First-principles data

Co8Si (No. 139), (110) facet, t_film = 5.2 Å by r²SCAN -> net magnetic moment μ 1.59 μB/atom